Computed values

Compound & Symmetry & System & Functional & Remark & Defect formation energy [eV] \\
\hline
Mg3Zn4S6Se & P1 & neutral Zn vacancy (site 1 of 4), 28-atom cell, from the pure elements & SevenNet-l3i5+D3(BJ) (machine-learned potential) & - & 4.13 \\
In6P3As2Sb & P-4m2 & neutral Sb-on-As antisite, 24-atom cell, from the pure elements & DFT (PBEsol) & doubtful & 0.46 \\
calcite-type ZnCO3 & - & C_i^×, 40-atom simulation cell, with respect to the elemental phases & DFT (PBEsol) & - & 4.85 \\
rhombohedral Al2AsSb & R3m & Li_i^×, 28-atom simulation cell, with respect to the elemental phases & DFT (PBEsol) & - & 0.06 \\
orthorhombic WNb3Si8 & Immm & V_Si^× (site 1 of 3), 36-atom simulation cell, with respect to the elemental phases & PET-OMat-S (machine-learned potential) & - & 2.70 \\
HfTe2 & - & Te_Hf^× in a sheet, Te-rich environment, 36 atoms per supercell & DFT (PBEsol) & - & 0.91 \\
rhombohedral CdPbSSe & R3m & S_i^×, 28-atom simulation cell, with respect to the elemental phases & PET-MAD-S 1.6 (machine-learned potential) & doubtful: it includes the strain energy of another functional's geometry & 1.24 \\
orthorhombic Ga2In2P3Sb & Cmm2 & V_In^×, 32-atom simulation cell, with respect to the elemental phases & optB88-vdW & doubtful: it includes the strain energy of another functional's geometry & 1.66 \\
monoclinic TiZrHf2Si4 & Pm & V_Hf^× (site 1 of 2), 32-atom simulation cell, with respect to the elemental phases & DFT (PBEsol) & - & 3.86 \\
tetragonal LiKTe & P4/nmm & O_i^×, referenced to the elemental phases, 24 atoms per supercell, biaxial ε_∥ = -1% in (001) & DFT (PBE) & - & -1.18 \\
trigonal Al4TeSe2S & P3m1 & V_S^×, 32-atom simulation cell, with respect to the elemental phases & PBE+D3(BJ) & - & 4.14 \\
orthorhombic BC2As & Pmm2 & V_B^×, referenced to the elemental phases, 32 atoms per supercell, biaxial ε_∥ = +1% in (100) & DFT (PBE) & doubtful: it includes the strain energy of another functional's geometry & 0.91 \\
rhombohedral AlInCu2O4 & R-3m & Al_In^×, 32-atom simulation cell, with respect to the elemental phases & vdW-DF-cx & doubtful: it includes the strain energy of another functional's geometry & -4.58 \\
InGa3O6 & R3 & neutral In-on-Ga antisite (site 2 of 3), 40-atom cell, from the pure elements & PBE+D3(BJ) & doubtful: it includes the strain energy of another functional's geometry & 1.14 \\
orthorhombic Ge7Si & Amm2 & V_Ge^× (site 2 of 5), Ge-rich environment, 32 atoms per supercell & DFT (PBE) & doubtful & 2.26 \\
rhombohedral GaInO3 & R32 & V_In^×, 40-atom simulation cell, with respect to the elemental phases & DFT (PBEsol) & - & 8.03 \\